Computed values

[LAK on r2SCAN geometries] gallium zinc oxide (amorphous, 1 Ga per 5 Zn), O atom (bonded to 1 Ga and 3 Zn; 2.81 Å from the defect) at an O vacancy holding two H (charge 0; as two H on metals; the missing O was bonded to 4 Zn; nearest metals Zn at 2.0 Å, Zn at 2.1 Å, Zn at 2.4 Å, Zn at 2.8 Å and Zn at 2.9 Å) (remark: such values missed their lab check; a learned potential made the glass; includes a lasting rearrangement of the glass): NQCC C_Q for ¹⁷O = 3.82 MHz
[r2SCAN] indium zinc oxide (amorphous, 5 In per 1 Zn), O atom (bonded to 3 In; 3.11 Å from the defect) at an O vacancy holding two H (charge 0; as two H on metals; the missing O was bonded to 2 In and 1 Zn; nearest metals Zn at 1.9 Å, In at 2.2 Å, In at 2.4 Å, Zn at 3.2 Å and In at 3.4 Å) (remark: such values missed their lab check; a learned potential made the glass; the structure isn't a minimum in HSE06): NQCC C_Q for ¹⁷O = 4.10 MHz, η_Q = 0.56
[LAK on r2SCAN geometries] gallium zinc oxide (amorphous, 5 Ga per 1 Zn), O atom (bonded to 3 Ga; 3.32 Å from the defect) at an O vacancy (charge 0; the missing O was bonded to 3 Ga; nearest metals Ga at 1.3 Å, Ga at 1.4 Å, Ga at 3.0 Å, Ga at 3.2 Å and Ga at 3.5 Å) (remark: such values missed their lab check; a learned potential made the glass; includes a lasting rearrangement of the glass): NQCC C_Q for ¹⁷O = 4.62 MHz
[r2SCAN] amorphous InGaZnO_x (In/Ga/Zn molar ratio 5/1/6), O atom (bonded to 2 In, 1 Ga and 1 Zn; 2.88 Å from the defect) at an O vacancy holding one H (charge +1; as H on metal; the missing O was bonded to 3 In; nearest metals In at 2.1 Å, In at 2.3 Å, In at 2.5 Å, Zn at 3.4 Å and In at 3.5 Å) (remark: such values missed their lab check; a learned potential made the glass): NQCC C_Q for ¹⁷O = 3.65 MHz, η_Q = 0.82
[r2SCAN] gallium zinc oxide (amorphous, 1 Ga per 1 Zn), O atom (bonded to 2 Ga and 1 Zn; 2.76 Å from the defect) at interstitial H (charge -1; as H on metal; nearest metals Ga at 1.6 Å, Zn at 1.7 Å, Zn at 2.7 Å, Ga at 2.7 Å and Ga at 3.2 Å) (remark: such values missed their lab check; a learned potential made the glass; usually not the lowest form at this charge; includes a lasting rearrangement of the glass): NQCC C_Q for ¹⁷O = 5.57 MHz, η_Q = 0.61
[HSE06 on r2SCAN geometries] amorphous InGaZnO4 cooled from the melt at 3 K/ps, O atom (bonded to 1 In, 1 Ga and 1 Zn; 2.80 Å from the defect) at an O vacancy with one H 2.4 Å away (charge -1; as H on metal; the missing O was bonded to 2 Ga and 1 Zn; the metals nearest to the vacant site are Zn at 1.4 Å, Ga at 1.4 Å, Ga at 2.0 Å, Zn at 3.4 Å and Zn at 3.7 Å) (remark: such values missed their lab check; a learned potential made the glass; it may ionize in a larger cell; metals trap two of the electrons, and in HSE06 such forms are almost never as stable as charge +1): NQCC C_Q for ¹⁷O = 5.72 MHz
[r2SCAN with semicore states] gallium zinc oxide (amorphous, 2 Ga per 1 Zn), O atom (bonded to 2 Ga and 1 Zn at 1.81 to 1.95 Å), pristine, quenched model 6 (remark: such values missed their lab check; a learned potential made the glass): NQCC C_Q for ¹⁷O = 5.47 MHz
[r2SCAN] amorphous In-Ga-Zn oxide (In:Ga:Zn = 1:1:4), O atom (bonded to 4 Zn; 2.98 Å from the defect) at an O vacancy with one H 3.8 Å away (charge -1; as H on metal; the missing O was bonded to 1 In, 1 Ga and 2 Zn; the metals nearest to the vacant site are Zn at 1.6 Å, In at 1.6 Å, Zn at 2.1 Å, Zn at 2.4 Å and Ga at 2.9 Å) (remark: such values missed their lab check; a learned potential made the glass; it may ionize in a larger cell; metals trap two of the electrons, and in HSE06 such forms are almost never as stable as charge +1): NQCC C_Q for ¹⁷O = -2.47 MHz, η_Q = 0.73
[HSE06 on r2SCAN geometries] amorphous InGaZnO_x (In/Ga/Zn molar ratio 10/1/1), O atom (neighbours In at 2.13 Å (which has 5 O), In at 2.14 Å (5 O), In at 2.29 Å (5 O), In at 2.29 Å (5 O); 2.79 Å from the defect) at an O vacancy (charge +2; the missing O was bonded to 3 In and 1 Zn; nearest metals In at 2.0 Å, Zn at 2.2 Å, In at 2.2 Å, In at 2.9 Å and Zn at 3.1 Å) (remark: such values missed their lab check; a learned potential made the glass; includes a lasting rearrangement of the glass): NQCC C_Q for ¹⁷O = 2.47 MHz, η_Q = 0.41
[LAK on r2SCAN geometries] indium gallium oxide (amorphous, 2 In per 1 Ga), O atom (bonded to 2 In and 1 Ga; 2.85 Å from the defect) at an O vacancy (charge +2; the missing O was bonded to 2 In and 1 Ga; nearest metals Ga at 2.0 Å, In at 2.3 Å, In at 2.5 Å, Ga at 2.7 Å and In at 3.0 Å) (remark: such values missed their lab check; a learned potential made the glass): NQCC C_Q for ¹⁷O = 4.75 MHz
[r2SCAN with semicore states] amorphous InGaZnO_x (In/Ga/Zn molar ratio 3/2/1), O atom (bonded to 3 In and 1 Ga at 1.88 to 2.53 Å), pristine, quenched model 4 (remark: such values missed their lab check; a learned potential made the glass): NQCC C_Q for ¹⁷O = 2.06 MHz
[HSE06 on r2SCAN geometries] amorphous In-Ga oxide (In:Ga = 1:2), O atom (bonded to 4 Ga; 3.45 Å from the defect) at interstitial H (charge +1; as a hydroxyl; nearest metals Ga at 2.5 Å, In at 2.6 Å, Ga at 2.6 Å, In at 2.7 Å and In at 2.9 Å) (remark: such values missed their lab check; a learned potential made the glass): NQCC C_Q for ¹⁷O = -3.34 MHz